Simulation summary

cubic intermetallic LiRhIn2 (Fm-3m); r2SCAN + Boltzmann transport (remark: this method missed its lab check); electron mean free path λ at 295 K, from the ρλ product and the phonon-limited resistivity: 11.1 nm; current-weighted mean electron scattering length λ_mfp at 295 K: 11.6 nm
cubic intermetallic Ru2NbAl (Fm-3m); r2SCAN + Boltzmann transport (remark: this method missed its lab check; it has a gap in HSE06, so may be no metal); electron mean free path λ at 295 K, from the ρλ product and the phonon-limited resistivity: 45.5 nm; current-weighted mean electron scattering length λ_mfp at 295 K: 48.7 nm
hexagonal intermetallic MoIr3 (P63/mmc); PBEsol + Boltzmann transport (remark: the same calculation in r2SCAN missed its lab check); electron mean free path λ along a at 295 K, from the ρλ product and the phonon-limited resistivity: 7.00 nm; phonon-limited electron mean free path at 295 K along the c axis, calculated as ρλ divided by the phonon-limited resistivity: 6.35 nm; electron mean free path along [100], weighted by contribution to the current, at 295 K: 8.03 nm; electron mean free path along [001], weighted by contribution to the current, at 295 K: 7.80 nm
cubic intermetallic LiPdIn2 (Fm-3m); r2SCAN + Boltzmann transport (remark: this method missed its lab check); electron mean free path λ at 295 K, from the ρλ product and the phonon-limited resistivity: 12.7 nm; current-weighted mean electron scattering length λ_mfp at 295 K: 13.8 nm
Li2AuGa (F-43m); PBEsol + Boltzmann transport (remark: the same calculation in r2SCAN missed its lab check); electron mean free path λ at 295 K, from the ρλ product and the phonon-limited resistivity: 10.8 nm; current-weighted mean electron scattering length λ_mfp at 295 K: 11.2 nm
L12 Al3Lu; r2SCAN with spin–orbit coupling + Boltzmann transport (remark: the same calculation in r2SCAN missed its lab check); electron mean free path λ at 295 K, from the ρλ product and the phonon-limited resistivity: 19.2 nm; current-weighted mean electron scattering length λ_mfp at 295 K: 20.6 nm
tetragonal calcium nickel nitride CaNiN (P42/mmc); RPBE + Boltzmann transport (remark: the same calculation in r2SCAN missed its lab check); electron mean free path λ along a at 295 K, from the ρλ product and the phonon-limited resistivity: 32.8 nm; phonon-limited electron mean free path at 295 K along the c axis, calculated as ρλ divided by the phonon-limited resistivity: 29.3 nm; electron mean free path along [100], weighted by contribution to the current, at 295 K: 33.9 nm; electron mean free path along [001], weighted by contribution to the current, at 295 K: 31.9 nm
RhTe (P63/mmc); r2SCAN + Boltzmann transport (remark: this method missed its lab check); electron mean free path λ along a at 295 K, from the ρλ product and the phonon-limited resistivity: 4.58 nm; phonon-limited electron mean free path at 295 K along the c axis, calculated as ρλ divided by the phonon-limited resistivity: 3.67 nm; electron mean free path along [100], weighted by contribution to the current, at 295 K: 4.79 nm; electron mean free path along [001], weighted by contribution to the current, at 295 K: 4.34 nm